Simulation summary

triclinic C₃₀H₂₂N₆ [No. 2]; r2SCAN+rVV10 shifted to the HSE06 gap; long-wavelength index of refraction: 1.88; electronic contribution to the dielectric constant: 3.54; real refractive index (589 nm): 1.88; birefringence Δn at long wavelengths: 0.331; optical anisotropy Δn (589 nm): 0.398; E_onset (direct absorption, α = 1/μm): 1.63 eV
rhombohedral Sc₂MgPt₄Ga [No. 166]; r2SCAN; Im ε_inter at ħω = 3 eV: 6.6; Im ε_inter at ħω = 5 eV: 10
tetragonal Mn₂Ni₉Al [No. 123]; r2SCAN; Mn 3d partial density of states at the Fermi level per eV per Mn atom: 0.26; Ni 3d partial density of states at the Fermi level per eV per Ni atom: 0.49; Al 3p partial density of states at the Fermi level per eV per Al atom: 0.23
orthorhombic Sc₃Zr₅ [No. 25]; r2SCAN; Sc 3d partial density of states at the Fermi level per eV per Sc atom: 0.74; Zr 4d partial density of states at the Fermi level per eV per Zr atom: 0.69
La2Cu7Al12 [P-3]; r2SCAN; Im ε_inter at ħω = 3 eV: 14; Im ε_inter at ħω = 5 eV: 6.1
hexagonal Nd₅Ru₁₉P₁₂ [No. 189]; r2SCAN; V/N: 15.2 A^3/atom
tetragonal LaRuGe₂Si [No. 107], 99Ru nuclear gamma resonance (NGR) spectrum; r2SCAN; δ(Ru) relative to metallic Ru: -0.27 mm/s; signed quadrupole coupling constant (QCC) of Ru: -0.14 mm/s; principal EFG component Vzz at the Ru site: -1.80 ×10²¹ V/m²; EFG asymmetry parameter η at the Ru site: 0.00
Sc2Pt7Al12 [P-6]; r2SCAN; Im ε_inter at ħω = 3 eV: 11; Im ε_inter at ħω = 5 eV: 9.8
hexagonal Ra₃CoN₃ [No. 176]; r2SCAN; shortest Co–N distance: 1.76 Å; shortest Ra–N distance: 2.86 Å
monoclinic C₂H₂F₅N₃S [No. 14]; r2SCAN+rVV10; mh* along b: 6.7 m_e; mh at 10° to the (100) plane normal: 23 m_e; hole mass 10° off the c-axis: 49 m_e
monoclinic NbOCl₂ [No. 5]; r2SCAN+rVV10; density of states effective mass of holes: 26 m_e; hole effective density of states (Nv) at 300 K: 3.4e+21 cm⁻³; splitting of the top two valence bands: 1.82 eV
tetragonal SrSm₂Al₂O₇ [No. 139]; r2SCAN shifted to the HSE06 gap (remark: 4f levels left out); E_onset (direct absorption, α = 1/μm): 6.30 eV; computed energy difference ΔE (absorption onset minus band gap): 1.24 eV; E_onset (direct absorption, α = 10/μm): 7.03 eV; linear absorption coefficient (direct transitions, 589 nm): 0.00 per μm; ideal solar cell efficiency η (thickness L = 0.5 μm, direct absorption): 0.0 %
triclinic NaHg₂GaCl₄ [No. 1]; r2SCAN+rVV10; computed direct band gap: 2.89 eV; computed E_gap with SO coupling: 2.54 eV
hexagonal SrCaNi₄Ge₂ [No. 187]; r2SCAN; shortest Ni–Ge distance: 2.38 Å; shortest Ca–Ni distance: 2.80 Å; shortest Sr–Ni distance: 2.98 Å
trigonal Sn₃TeSe₂ [No. 164]; HSE06; computed bandgap: 0.00 eV
La8CoRh2Ir [P2/m]; r2SCAN; La 5d electron count per atom (filled states): 2.1; La 5d-band center vs. EF (occupied states): -1.86 eV; La 4f electron count per atom (filled states): 0.2; La 4f-band center vs. EF (occupied states): -2.04 eV; Co 3d electron count per atom (filled states): 8.0; Co 3d-band center vs. EF (occupied states): -1.72 eV